a-Hf0.8In0.2O1.9/GaN
functional: r2SCAN with hybrid band edges
remark: a learned potential made the glass
hole barrier: 1.188 eV

amorphous SiO2 on InP(001)
functional: r2SCAN with HSE06 band edges
remark: a learned potential made the glass; not checked against measurements
hole barrier: 2.28 eV
photoemission threshold: 4.28 eV

a-ZrO2 with a Ru3Mo overlayer
functional: r2SCAN with HSE06 band edges
remark: a learned potential made the glass; doubtful
hole barrier: 3.531 eV

a-Al2O3 with a crystalline MoZn overlayer, with 2 interfacial O atoms per nm²
functional: r2SCAN with HSE06 band edges
remark: a learned potential made the glass; doubtful
hole barrier: 4.031 eV

a-HfO2 with a largely disordered PtY overlayer, with 7 interfacial O atoms per nm²
functional: r2SCAN with HSE06 band edges
remark: a learned potential made the glass; doubtful
hole barrier: 3.924 eV

Mo3Ru on amorphous ZrO2
functional: r2SCAN with HSE06 band edges
remark: a learned potential made the glass; doubtful
hole barrier: 3.80 eV

a-BDyO3/GaN
functional: r2SCAN with hybrid band edges
remark: a learned potential made the glass; 4f levels left out
hole barrier: 1.466 eV

largely disordered Ca3Ru on amorphous Al2O3
functional: r2SCAN with HSE06 band edges
remark: a learned potential made the glass; doubtful
hole barrier: 5.116 eV

a-Al2O3 with a crystalline Hf3YN4 overlayer
functional: r2SCAN with HSE06 band edges
remark: a learned potential made the glass; doubtful
hole barrier: 2.876 eV

a-HfO2 with a crystalline Mo3NbC4 overlayer, with 2 interfacial O atoms per nm²
functional: r2SCAN with HSE06 band edges
remark: a learned potential made the glass; doubtful
hole barrier: 3.815 eV

a-Al2O3 with a Pd3Co overlayer
functional: r2SCAN with HSE06 band edges
remark: a learned potential made the glass; doubtful
hole barrier: 3.436 eV

a-HfO2 with a Mo3Si overlayer
functional: r2SCAN with HSE06 band edges
remark: a learned potential made the glass; doubtful
hole barrier: 4.008 eV